Computed values

crystal & space group & system & functional & remark & result \\
\hline
RhMgSr₂O₆ & #148 & - & GGA-PBEsol & not the ground state & density of states within about 0.4 eV of the Fermi energy 0.502 states/eV per atom; spin polarisation near the Fermi level -2.94 %; largest local magnetic moment (spin contribution) 0.919 Bohr magnetons \\
CuAg₂SiS₄ & #82 & neutral Cu vacancy, periodic cell with 32 atoms & HSE06 & doubtful: the average over energy may be far from the value at the Fermi level itself, and can even change the other way & density of states within about 0.4 eV of the Fermi energy 0.538 states/eV per atom \\
WPO₄F & #15 & - & WC & - & density of states within about 0.4 eV of the Fermi energy 0.684 states/eV per atom \\
WCs₂ClBr₅ & #107 & - & r²SCAN & - & density of states within about 0.4 eV of the Fermi energy 0.857 states/eV per atom \\
Rh₂MgSi & #225 & neutral Si antisite on the Mg site, periodic cell with 32 atoms & AM05 & - & density of states within about 0.4 eV of the Fermi energy 0.503 states/eV per atom \\
InIrCa₂N & #123 & - & r²SCAN & - & density of states within about 0.4 eV of the Fermi energy 0.428 states/eV per atom \\
InCuSc & #194 & Hf-on-Sc substitution, 1 out of 12 & r²SCAN+SOC & - & density of states within about 0.4 eV of the Fermi energy 0.627 states/eV per atom \\
AlCuMg₁₄ & #187 & neutral Al antisite on the Mg site (next to 1 Al, 1 Cu and 10 Mg), periodic cell with 48 atoms & HSE06 & - & density of states within about 0.4 eV of the Fermi energy 0.301 states/eV per atom \\